Simulation summary

the gas-phase protolysis AlH(CH3)2 + CH3OH → Al(CH3O)(CH3)2 + H2 was studied in ωB97M-V//ωB97X-D3(BJ), where its molar reaction enthalpy Δ_rH at T = 298 K equals -132.1 kJ mol⁻¹, its Gibbs free energy of reaction at 100 °C and 1 bar equals -117.0 kJ mol⁻¹, its Gibbs free energy of reaction at 200 °C and 1 bar equals -112.9 kJ mol⁻¹, its Gibbs free energy of reaction at 300 °C and 1 bar equals -109.1 kJ mol⁻¹ and its Gibbs free energy of reaction at 400 °C and 1 bar equals -105.5 kJ mol⁻¹. interstitial F at the Σ3 (112)[1-10] symmetric tilt grain boundary in CsCl-type RhAl (one solute atom per 0.87 nm²) was studied in PBEsol (remark: not checked against measurements), where its Rice-Wang ΔW_sep per solute, most favorable free-surface site on either side of the fracture (< 0 embrittling) equals -3.60 eV. MeCHO adsorbed on Si(100)-(2×1), with one Cl on each dimer atom (coverage 0.85 per nm², reacted: its O on 1 Si, 1 of its C on 1 Si, inserted into a surface bond, and in the surface 1 Si-Si bond opened) was studied in rev-vdW-DF2//r2SCAN+rVV10 (remark: not checked against measurements; other products may be lower), where its energy change on reactive adsorption of the gas-phase molecule (negative if exothermic) equals -0.91 eV. an intact H2 molecule in the interstitial space of amorphous In–Ga–Zn oxide (In/Ga/Zn = 2/2/1) (mean over sites beside voids) was studied in HISS (remark: a learned potential made the glass; not checked against measurements), where its smallest site-to-site hopping barrier of H2 (one hop, charge 0) equals 0.73 eV and its lowest single-hop barrier for H2 dissociation into a metal-bound H and a hydroxyl in charge state 0 equals 0.79 eV.